DFT results

CuGeSe2Br (Pmn21); r2SCAN+D4; crystal density: 5.01 g cm⁻³; energy above the convex hull of competing phases: 6 meV per atom
GaTeI (Pmn21, No. 31); r2SCAN+rVV10; crystal density: 5.15 g cm⁻³; energy above the convex hull of competing phases: -38 meV per atom; E_coh per atom: 2.82 eV atom⁻¹ [observed: GaTeI (phase not stated): density = 4.75 g/cm³]
CaScTcH6 (F-43m); DFT (r2SCAN); crystal density: 3.79 g cm⁻³; energy above the convex hull of competing phases: -60 meV per atom
BaBi2 (P21/m, No. 11); r2SCAN+rVV10; crystal density: 8.22 g cm⁻³; energy above the convex hull of competing phases: -19 meV per atom; E_coh per atom: 3.26 eV atom⁻¹; total density of states (TDOS) at E_F: 0.12 per eV per atom
RuZn3 (I4/mmm, No. 139); DFT (r2SCAN); crystal density: 9.11 g cm⁻³; energy above the convex hull of competing phases: 61 meV per atom; E_coh per atom: 2.79 eV atom⁻¹; total density of states (TDOS) at E_F: 0.39 per eV per atom
LaPaO4 (R-3m, No. 166); DFT (r2SCAN); crystal density: 8.48 g cm⁻³; energy above the convex hull of competing phases: -139 meV per atom; E_coh per atom: 7.60 eV atom⁻¹
IrGaGe (F-43m); DFT (r2SCAN); crystal density: 10.83 g cm⁻³; E_coh per atom: 4.91 eV atom⁻¹; total density of states (TDOS) at E_F: 0.554 per eV per atom
CuCdSbSe4 (I-4, No. 82); r2SCAN+rVV10; crystal density: 5.63 g cm⁻³; energy above the convex hull of competing phases: 69 meV per atom; E_coh per atom: 3.02 eV atom⁻¹